{"compound": "WMoS2Se2", "space_group": "P3m1, #156", "system": "under biaxial strain of -0.75% in the (0001) plane", "method": "PBE+D3(BJ)", "strain component in the direction normal to (0001) [%]": 0.279}
{"compound": "HMnO2", "space_group": "Pmn21", "method": "HSE03", "remark": "not the ground state", "magnetization M [μB per atom]": 1.00}
{"compound": "LaSnScTiO6", "space_group": "F-43m", "method": "DFT-PBE", "mean atomic volume [A^3/atom]": 12.9}
{"compound": "Ni2PClBr2", "system": "nanosheet, uniaxial ΔL/L_0 = -3% along the in-plane direction orthogonal to a shortest lattice vector", "method": "DFT-PBEsol", "remark": "doubtful", "WF [eV]": 5.51}
{"compound": "carborundum (SiC)", "space_group": "P3m1, #156", "system": "at p = 4.5 GPa", "method": "GFN1-xTB (tight binding)", "directionally averaged hole effective mass (harmonic mean) [m₀]": 0.930, "measured": "SiC (phase not stated) at ambient pressure: hole mass 1 m_e"}
{"compound": "InGaTe2", "system": "nanosheet", "method": "HSE06@PBE", "calculated direct band gap [eV]": 1.914}
{"compound": "Sr4AlSbO8", "space_group": "C2/m, #12", "method": "DFT-PBEsol", "calculated E_g [eV]": 2.44}
{"compound": "cubic double perovskite strontium magnesium tungstate", "method": "DFT-PBE", "bulk modulus [GPa]": 130}
{"compound": "Ge2CO6", "space_group": "C2, #5", "method": "WC", "electron effective mass m* [m₀]": 0.56}
{"compound": "Ta3Ge4Si2", "space_group": "C2, #5", "system": "under +2.25% shear between [010] and [001]", "method": "PET-OMat-S (machine-learned potential)", "ΔE vs. the undeformed cell [meV atom⁻¹]": 2.389, "shear stress τ [GPa]": 2.185}
{"compound": "V2W3C2N3", "space_group": "Pm", "system": "-1.5% biaxial strain in the (001) plane", "method": "DFT (LDA)", "d_max from W to its first coordination shell [Å]": 2.142, "strain component in the direction normal to (001) [%]": 0.848}
{"compound": "HfWV2O8", "space_group": "P2, #3", "method": "DFT-r2SCAN", "electronic density of states near the Fermi level (within about 0.4 eV) [states/eV per atom]": 0.360, "spin polarisation in the vicinity of the Fermi level [%]": 96.55, "largest on-site spin moment [μB]": 1.568}
{"compound": "Tl2ClBr", "space_group": "P4mm", "method": "rSCAN", "remark": "doubtful: it includes the strain energy of another functional's geometry", "E_form [eV atom⁻¹]": -1.09}
{"compound": "Pb4Sn3S5Se2", "space_group": "R3m, #160", "system": "under biaxial strain of -3% in the (0001) plane", "method": "DFT-PBE", "strain component in the direction normal to (0001) [%]": 2.995}
{"compound": "Li2SrTa2Se7", "space_group": "I4/mmm, #139", "method": "PET-MAD-S 1.6 (machine-learned potential)", "lowest Γ-point phonon frequency excluding acoustic modes (imaginary reported as negative) [cm⁻¹]": -85.41}
{"compound": "CoNi3Si4", "space_group": "R3", "system": "-2% biaxial strain in the (0001) plane", "method": "DFT-PBEsol", "electronic density of states near the Fermi level (within about 0.2 eV) [states/eV per atom]": 0.298}